DFT results

Compound  Space group  System  Theory  Result
orthorhombic CaPtH4  Immm, no. 71  -  HSE06  unit-cell parameter a 3.926 Å; b lattice parameter 4.820 Å; lattice parameter c 6.928 Å; density 6.059 g/cm³; average nearest-neighbour interatomic distance 1.792 Å; shortest interatomic distance 1.634 Å
trigonal MgZn5Se4Te2 (10-10) surface  P31m, no. 157  slab thickness = 18.5 Å  r2SCAN  electron affinity 3.56 eV